| formula | space group | system | method | remark | result |
|---|---|---|---|---|---|
| BeHgC4N4S4 | No. 82 | - | r2SCAN+SOC | - | calculated direct gap Eg,dir 3.209 eV |
| Cd7S4Se3 | No. 160 | - | r2SCAN+D4 | - | effective mass of electrons 0.13 m₀ |
| Cd3BAsO3 | No. 194 | - | DFT (PBEsol) | - | atomic volume 14.8 Å^3/atom |
| ordered AlP0.25As0.5Sb0.25 | No. 121 | +1% axial strain in the [100] direction | r2SCAN meta-GGA | - | atomic volume 23.8 Å^3/atom |
| AlCuIr2 | No. 225 | - | r2SCAN-L | - | formation energy per atom -0.40 eV/atom |
| PbZrO4 | No. 119 | - | SevenNet-l3i5 (machine-learned potential) | - | formation energy per atom -2.03 eV/atom |
| ordered SnS0.5Se1.5 | No. 31 | - | rev-vdW-DF2 | doubtful: the gap is so narrow that the bands may be inverted | hole effective mass mh* harmonically averaged over directions 0.841 m₀ |
| Sr2BaO3 | No. 71 | - | DFT-LDA | - | effective mass of electrons 0.57 m₀ |
| Ga5N2As3 | R3m | - | HSE06 hybrid DFT | - | atomic volume 18.0 Å^3/atom |
| 4H-silver | No. 194 | under biaxial strain of -1% in the (0001) plane | r2SCAN meta-GGA | - | density of states within about 0.2 eV of the Fermi energy 0.264 states/eV per atom; average electron speed at the Fermi level 14.29 10⁵ m/s; average of the two in-plane principal stresses (tension taken as positive) -1.983 GPa |
| Gd2O3 (gadolinium oxide) | No. 167 | - | AM05+U+SOC | - | largest local spin magnetic moment μ_spin 6.822 μB; maximum magnitude of the site-projected orbital moment 0.009 μB |
| AuBa2As | No. 225 | - | DFT (PBEsol) | without LO-TO splitting | top zone-centre optical mode 107 1/cm |